We ran HSE06 hybrid DFT on ordered MgTe<sub>0.5</sub>S<sub>0.5</sub> (Cm, #8) and found that its elastic Debye temperature is 249.2 K.

When ZrHf<sub>2</sub>S (Cmcm, #63) is calculated with DFT (PBEsol), the elastic Debye temperature is 307.2 K.

We ran DFT (PBEsol) on Ca<sub>2</sub>Pt<sub>2</sub>Ge (Fdd2, #43) and found that its elastic Debye temperature is 243.3 K.

When Cu2PtNiAl4 (P4/mmm) is calculated with MACE-MPA-0 (machine-learned potential), the elastic Debye temperature is 307.1 K.

When Sc<sub>2</sub>Cu<sub>2</sub>Sn (Cmmm, #65) is calculated with DFT (PBEsol), the elastic Debye temperature is 333.4 K.

When HfSnO<sub>4</sub> (Cmmm, #65) is calculated with DFT (PBEsol), the elastic Debye temperature is 494.7 K.

We ran PET-OMAD-S (machine-learned potential) on Y<sub>6</sub>P<sub>5</sub>Bi (C2/m, #12) and found that its elastic Debye temperature is 356.1 K.

When Ni<sub>8</sub>Zn<sub>5</sub>HgGe<sub>2</sub> (Cmmm, #65) is calculated with PET-OMat-S (machine-learned potential), the elastic Debye temperature is 256.6 K.

We ran DFT (PBEsol) on GaNbO<sub>4</sub> (I4<sub>1</sub>md, #109) and found that its elastic Debye temperature is 581.0 K.

When KNa<sub>2</sub>YCl<sub>6</sub> (R-3, #148) is calculated with DFT (PBEsol), the elastic Debye temperature is 209.3 K.

When ordered Ga<sub>0.4</sub>Al<sub>0.6</sub>N (Imm2, #44) is calculated with r2SCAN meta-GGA, the elastic Debye temperature is 787.7 K.

When K2LiGaP2 (Ibam, orthorhombic) is calculated with PET-OMAD-S (machine-learned potential), the elastic Debye temperature is 326.5 K.

When RbYTlInI<sub>6</sub> (R3, #146) is calculated with r2SCAN meta-GGA, the elastic Debye temperature is 69.54 K.

When Zn3Se2Te (I-4m2) is calculated with DFT (PBEsol), the elastic Debye temperature is 253.8 K.

We ran HSE06 hybrid DFT on ordered Hf<sub>0.5</sub>Ti<sub>0.5</sub>Si (C2, #5) and found that its elastic Debye temperature is 483.3 K.

When KRhTe<sub>2</sub> (R3m, #160) is calculated with DFT (PBEsol), the elastic Debye temperature is 215.6 K.

We ran DFT (PBEsol) on CsGaO<sub>2</sub> (C2/m, #12) and found that its elastic Debye temperature is 358.8 K.

When HfZrTa<sub>2</sub>Sn<sub>2</sub> (Fmm2, #42) is calculated with r2SCAN meta-GGA, the elastic Debye temperature is 246.3 K.

We ran EAM (force field) on ordered NiZr<sub>0.625</sub>Ti<sub>0.375</sub> (I4/mmm, #139) and found that its elastic Debye temperature is 350.7 K.

We ran r2SCAN meta-GGA on In2SbP (P-4m2) and found that its elastic Debye temperature is 239.3 K.

We ran HSE06 hybrid DFT on Ir<sub>2</sub>BiAsS<sub>2</sub> (P2<sub>1</sub>, #4) and found that its elastic Debye temperature is 376.8 K.

We ran DFT (PBEsol) on Mg<sub>4</sub>La<sub>2</sub>AuAg (Amm2, #38) and found that its elastic Debye temperature is 242.0 K.

When LaZnGa<sub>3</sub> (P2<sub>1</sub>/m, #11) is calculated with r2SCAN meta-GGA, the elastic Debye temperature is 298.2 K.

We ran DFT (PBEsol) on InGaWO<sub>6</sub> (P-42<sub>1</sub>m, #113) and found that its elastic Debye temperature is 496.5 K.

When MgCd2Hg2S5 (I-4m2) is calculated with DFT (PBEsol), the elastic Debye temperature is 202.4 K.

When Pd<sub>8</sub>InAl<sub>2</sub> (C2/m, #12) is calculated with DFT (PBEsol), the elastic Debye temperature is 302.1 K.

We ran DFT (PBEsol) on Pd<sub>4</sub>Cu<sub>3</sub>In<sub>2</sub> (C2/m, #12) and found that its elastic Debye temperature is 261.6 K.

When ordered Hf<sub>0.75</sub>Ti<sub>0.25</sub>Au (Fmm2, #42) is calculated with r2SCAN meta-GGA, the elastic Debye temperature is 215.3 K.

When BaLaAs (Fmmm, #69) is calculated with r2SCAN meta-GGA, the elastic Debye temperature is 183.4 K.

We ran PET-MAD-S 1.6 (machine-learned potential) on SrLa<sub>3</sub>Ag<sub>2</sub>Zn<sub>2</sub> (Cm, #8) and found that its elastic Debye temperature is 154.9 K.

When Hf<sub>2</sub>RuRh (P4/mmm, #123) is calculated with BLYP, the elastic Debye temperature is 247.5 K.

We ran PET-OMat-S (machine-learned potential) on CoRu3Cu3 (Imm2) and found that its elastic Debye temperature is 394.5 K.